In2Ga5As6Sb (space group Imm2), neutral Ga-on-As antisite (site 4 of 6), 28-atom cell by GGA-PBEsol (remark: doubtful) => net spin magnetic moment per cell 0.098 Bohr magnetons
Ni10SiGe (space group P-1) by r²SCAN => net spin moment 0.27 μB/atom
AlCu$_{4}$ (space group P2$_{1}$3), cadmium atom occupying an aluminum lattice site, 1 in 8 by HSE06 => density of states within about 0.4 eV of the Fermi energy 0.235 states/eV per atom
Ti2Pd2Ni2InAl (space group P-4m2), neutral Pd vacancy, 32-atom cell by r²SCAN => density of states within about 0.4 eV of the Fermi energy 0.738 states/eV per atom
Ag3VSe4 (space group P-43m), neutral Se vacancy, 32-atom cell, from the pure elements by LDA (remark: doubtful: it includes the strain energy of another functional's geometry) => E$_{form}$ 2.45 eV
AlCd$_{2}$AgO$_{4}$ (space group I$\bar{4}$2m), bismuth atom occupying a cadmium lattice site, 1 in 8 by r²SCAN+D3(BJ)+SOC => energy of substitution 1.38 eV
GaCuNiRh, (110)-oriented film, about 8 Å thick by vdW-DF3-opt1 => theoretical bandgap 0.00 eV
InBi$_{3}$S$_{6}$ (space group Cmc2$_{1}$), phosphorus atom occupying a sulfur lattice site (site 1 of 4), 1 in 24 by GGA-PBEsol => net spin magnetic moment per cell 1 Bohr magnetons, maximum atom-resolved spin moment 0.290 Bohr magnetons